Computed values

Within HSE06, BaMgB2O5 (space group C2) is found to have a calculated bandgap energy of 6.28 eV.